{"formula": "half-Heusler LiMgSb", "sg": "F-43m", "case": "temperature: 300, grain: 50", "xc": "Boltzmann equation in PBEsol", "mean lattice thermal conductivity at 300 K by the Boltzmann equation in PBEsol [W/(m K)]": 9.35, "mean lattice thermal conductivity in grains of 50 nm at 300 K by the Boltzmann equation in PBEsol [W/(m K)]": 3.50}
{"formula": "ordered Hf0.5Ti0.5O2", "sg": "Pca21", "case": "temperature: 300", "xc": "Boltzmann equation in PBEsol", "mean lattice thermal conductivity at 300 K by the Boltzmann equation in PBEsol [W/(m K)]": 2.97, "lattice thermal conductivity in its worst direction at 300 K by the Boltzmann equation in PBEsol [W/(m K)]": 2.22, "ratio of the best direction's lattice thermal conductivity to the worst's at 300 K by the Boltzmann equation in PBEsol": 1.51, "mean width of the phonons, as a share of their frequency, at 300 K by the Boltzmann equation in PBEsol [%]": 2.7, "share of the lattice thermal conductivity that is tunnelling between modes at 300 K by the Boltzmann equation in PBEsol [%]": 21}
{"formula": "NaZn2ScS4", "sg": "P-3m1", "case": "temperature: 300", "xc": "Boltzmann equation in PBEsol", "mean lattice thermal conductivity at 300 K by the Boltzmann equation in PBEsol [W/(m K)]": 5.18}
{"formula": "La2ThO4Se", "sg": "P4/mmm", "case": "temperature: 300", "xc": "Boltzmann equation in PBEsol", "mean lattice thermal conductivity at 300 K by the Boltzmann equation in PBEsol [W/(m K)]": 7.25}
{"formula": "PrAcO2Te", "sg": "P4/nmm", "case": "temperature: 300", "xc": "Boltzmann equation in PBEsol", "mean lattice thermal conductivity at 300 K by the Boltzmann equation in PBEsol [W/(m K)]": 6.57, "lattice thermal conductivity in its worst direction at 300 K by the Boltzmann equation in PBEsol [W/(m K)]": 2.21, "ratio of the best direction's lattice thermal conductivity to the worst's at 300 K by the Boltzmann equation in PBEsol": 3.96, "mean width of the phonons, as a share of their frequency, at 300 K by the Boltzmann equation in PBEsol [%]": 1.1, "share of the lattice thermal conductivity that is tunnelling between modes at 300 K by the Boltzmann equation in PBEsol [%]": 2}
{"formula": "Ca2PtO4", "sg": "Cmmm", "xc": "Boltzmann equation in PBEsol", "mean lattice thermal conductivity at 300 K by the Boltzmann equation in PBEsol [W/(m K)]": 21.15}